Simulation summary

[Ti(C₆H₆O₇)(OH)(H₂O)₂] in aqueous solution (distorted octahedral, doublet, ligand bound by 1 alcohol OH and 2 carboxyl O, protonated at carboxyl O and coordinated alcohol O; ligand, in any protonation state: citrate) was studied in B3LYP-D4/C-PCM with no outer waters, where its highest harmonic wavenumber equals 3824 cm-1.
aqueous [Zr(C6H8N3O2)(OH)3] (distorted octahedral, singlet, ligand bound by 1 amine N, 1 carboxyl O and 1 ring N, protonated at ring N; ligand, in any protonation state: L-histidinate) was studied in B3LYP-D4/C-PCM with no outer waters, where its highest harmonic wavenumber equals 3853 cm-1.
Within B3LYP-D4/C-PCM with no outer waters, aqueous [B(H3SiO4)2(OH)] (trigonal planar, singlet, ligand bound by 2 O, protonated at O ×6; ligand, in any protonation state: silicate) is found to have a highest harmonic wavenumber of 3813 cm-1.
Within B3LYP-D4/C-PCM with no outer waters, aqueous [Bi(C10H12N2O8)(H2O)2]⁻ (dodecahedral, singlet, ligand bound by 2 amine N and 4 carboxyl O; ligand, in any protonation state: ethylenediaminetetraacetate) is found to have a highest harmonic wavenumber of 3835 cm-1.
[Sr(C₁₀H₁₂N₂O₈)(H₂O)₃]²⁻ in aqueous solution (tricapped trigonal prismatic, singlet, ligand bound by 2 amine N and 4 carboxyl O; ligand, in any protonation state: ethylenediaminetetraacetate) was studied in B3LYP-D4/C-PCM with no outer waters, where its highest harmonic wavenumber equals 3851 cm-1.
aqueous [Hg(C2H8N2)(OH)(H2O)]⁺ (distorted seesaw, singlet, ligand bound by 2 amine N; ligand, in any protonation state: ethylenediamine) was studied in B3LYP-D4/C-PCM with no outer waters, where its highest harmonic wavenumber equals 3846 cm-1.